{"compound": "CuHfNi4", "space_group": "F-43m, no. 216", "system": "on the lattice of TaNi4Cu", "method": "HSE06", "electronic density of states near the Fermi level (within about 0.2 eV) [states/eV per atom]": 0.365}
{"compound": "HfOZr", "space_group": "P3m1, no. 156", "method": "PBEsol", "electronic density of states near the Fermi level (within about 0.2 eV) [states/eV per atom]": 0.290, "average vF [10⁵ m/s]": 5.353, "G_VRH [GPa]": 99.30, "E_VRH [GPa]": 252.1, "second-order elastic constant C11 [GPa]": 320.5, "second-order elastic constant C12 [GPa]": 99.74}
{"compound": "Fe2MnNi", "space_group": "I4/mmm, no. 139", "method": "r2SCAN", "remark": "doubtful: it relaxed to a cell whose proportions differ from the given one's by over 8%", "electronic density of states near the Fermi level (within about 0.2 eV) [states/eV per atom]": 0.723, "average vF [10⁵ m/s]": 3.796, "spin polarisation in the vicinity of the Fermi level [%]": -53.17, "maximum local spin moment [μB]": 3.536}
{"compound": "N2VY", "space_group": "R-3m, no. 166", "method": "optB88-vdW", "electronic density of states near the Fermi level (within about 0.2 eV) [states/eV per atom]": 0.534, "average vF [10⁵ m/s]": 2.719}
{"compound": "BiOTe", "space_group": "I4/mmm, no. 139", "system": "on the lattice of BiSeO", "method": "SG4", "electronic density of states near the Fermi level (within about 0.2 eV) [states/eV per atom]": 0.133}
{"compound": "Cu6PdPt", "space_group": "P4/mmm, no. 123", "system": "on the lattice of PtNiCu6", "method": "LDA", "electronic density of states near the Fermi level (within about 0.2 eV) [states/eV per atom]": 0.389}
{"compound": "LaRh3Al2", "space_group": "P6/mmm", "system": "on the lattice of LaAg3Al2", "method": "PBEsol", "remark": "doubtful", "electronic density of states near the Fermi level (within about 0.2 eV) [states/eV per atom]": 0.791}
{"compound": "AlCo2Cu", "space_group": "I4/mmm, no. 139", "method": "LAK", "electronic density of states near the Fermi level (within about 0.2 eV) [states/eV per atom]": 1.008, "average vF [10⁵ m/s]": 2.803, "spin polarisation in the vicinity of the Fermi level [%]": -68.12, "maximum local spin moment [μB]": 1.735}
{"compound": "3R-S2Ta", "system": "-3% uniaxial strain along [0001], other dimensions held", "method": "LAK", "electronic density of states near the Fermi level (within about 0.2 eV) [states/eV per atom]": 0.726, "average vF [10⁵ m/s]": 2.756}
{"compound": "AgAu2Zn", "space_group": "P4/mmm, no. 123", "system": "at 3 GPa", "method": "r2SCAN+SOC", "electronic density of states near the Fermi level (within about 0.2 eV) [states/eV per atom]": 0.263, "average vF [10⁵ m/s]": 10.52}
{"compound": "TaNb2Mo3Al2", "space_group": "C2", "method": "r2SCAN+D3(BJ)-ATM", "electronic density of states near the Fermi level (within about 0.2 eV) [states/eV per atom]": 0.884}
{"compound": "RuV3", "space_group": "Immm, no. 71", "method": "optB88-vdW", "electronic density of states near the Fermi level (within about 0.2 eV) [states/eV per atom]": 0.678, "average vF [10⁵ m/s]": 4.420}